Calculated properties

Calculations on the (V_Zn–H_i) defect complex in indium gallium zinc oxide (InGaZnO4) [No. 10] (cation-ordered structure, total magnetic moment 1 μB for q = +2 and 0 μB for q = +1) with r²SCAN + one-dimensional multiphonon theory with HSE06 coupling (remark: one charge would lose its carrier to a band; from an extrapolated curve; depends on where the coupling is taken; such values missed their lab check badly, and real capture can be far faster) yield a direct NMP hole capture cross section, 300 K, charge state +1 of 7.7e-24 cm².

Calculations on the reaction O-GaMe2* + O3 → O-GaMe(CH2-OOOH)* (oxidant's insertion; following O-H* + GaMe3 → O-GaMe2* + CH4; the grafted Ga is bonded to one O and one OH of the surface) on silanol-terminated SiO2(101) in the α-cristobalite structure, αOH = 4.9 OH/nm² (single silanols only) (in-plane supercell area 1.63 nm²) with r²SCAN+rVV10 (remark: not checked against measurements; one determinant describes ozone poorly) yield a transition-state energy relative to the separated reactants of 0.26 eV and a reverse activation barrier Ea(rev) of 2.45 eV.